{"compound": "CsNpF4", "space_group": "Pnma", "method": "r2SCAN+U", "shortest Np–F bond length [Å]": 2.30, "shortest Cs–F bond length [Å]": 2.85}
{"compound": "As2Cs3In", "space_group": "Ibam", "method": "r2SCAN+rVV10 shifted to the HSE06 gap", "real part of the refractive index for E ∥ a at 589 nm": 3.30, "n_b(589 nm)": 2.91, "refractive index at 589 nm for light polarized along c": 3.28}
{"compound": "FrTlTe2", "space_group": "I4/mcm", "method": "r2SCAN+rVV10", "volume [A^3/atom]": 41.0}
{"compound": "IrPtSr6", "space_group": "Amm2", "method": "r2SCAN+rVV10", "reflectivity (450 nm) [%]": 41, "reflectivity (550 nm) [%]": 50, "reflectivity (633 nm) [%]": 53, "reflectivity (650 nm) [%]": 53}
{"compound": "AuFePd", "space_group": "Cmcm", "method": "DFT-r2SCAN", "magnetisation μ_0M [T]": 0.90, "P(E_F) [%]": -62}
{"compound": "La2S7Th2", "space_group": "Imm2", "method": "DFT-r2SCAN", "non-SOC r2SCAN band gap [eV]": 0.99}
{"compound": "M-type lutetium tantalate", "space_group": "C2/c", "method": "DFT-r2SCAN", "average Bader volume of Lu [Å3]": 11.3, "average Bader volume of Ta [Å3]": 9.5, "average Bader volume of O [Å3]": 12.6}
{"compound": "PtSbSi", "space_group": "P21/c", "method": "r2SCAN shifted to the HSE06 gap", "n_b(589 nm)": 4.46, "refractive index at 589 nm for light polarized at 20° to a": 4.72, "refractive index at 589 nm at 45° to the c axis": 5.11}
{"compound": "CaCr3(P2O7)2", "space_group": "P21/c", "method": "r2SCAN+U", "energy above hull (E_hull) [meV atom⁻¹]": 59, "density [g/cc]": 3.49}
{"compound": "AsCuNi", "space_group": "P4/nmm", "method": "DFT-r2SCAN", "occupation n_4p per As atom": 3.9, "arsenic 4p band centre (filled states only, Fermi level at zero) [eV]": -4.56}
{"compound": "C9H8Br2O3", "space_group": "P21", "method": "r2SCAN+rVV10", "second-order elastic constant C44 [GPa]": 6.9, "second-order elastic constant C55 [GPa]": 6.3, "second-order elastic constant C66 [GPa]": 11.0, "second-order elastic constant C15 [GPa]": -1.8, "second-order elastic constant C25 [GPa]": -0.2, "second-order elastic constant C35 [GPa]": 4.3}
{"compound": "BaBiLiSe3", "space_group": "P21/m", "method": "r2SCAN+rVV10", "occupation n_5p per Ba atom": 6.0, "centre of gravity of the occupied Ba 5p states with respect to the top of the valence band [eV]": -12.49, "occupation n_6s per Bi atom": 2.0, "centre of gravity of the occupied Bi 6s states with respect to the top of the valence band [eV]": -9.81, "occupation n_6p per Bi atom": 2.3, "occupation n_4p per Se atom": 5.0}
{"compound": "InLa3Mg3Pd2", "space_group": "P-62m", "method": "DFT-r2SCAN", "EFG tensor eigenvalue V_zz for In [×10²¹ V/m²]": -5.57, "In quadrupolar asymmetry parameter η_Q": 0.00, "unsigned quadrupole coupling constant (QCC) of In [MHz]": 104, "position of the highest-frequency peak in the indium NQR spectrum [MHz]": 17.3}
{"compound": "Al8InSr5", "space_group": "R-3m", "method": "DFT-r2SCAN", "formation energy [eV/atom]": -0.32}
{"compound": "Li2Mn(SO4)2·2H2O", "space_group": "P21/c", "method": "r2SCAN+U+rVV10", "occupation n_3d per Mn atom": 5.2, "centre of gravity of the occupied Mn 3d states with respect to the top of the valence band [eV]": -1.91, "occupation n_1s per H atom": 0.4, "centre of gravity of the occupied H 1s states with respect to the top of the valence band [eV]": -8.19, "occupation n_3p per S atom": 1.2, "centre of gravity of the occupied S 3p states with respect to the top of the valence band [eV]": -7.20}
{"compound": "AsNiSn", "space_group": "P21/c", "method": "DFT-r2SCAN", "real part ε_1 of the complex permittivity for 633 nm light": 6.3, "imaginary part of the relative permittivity at 633 nm": 35}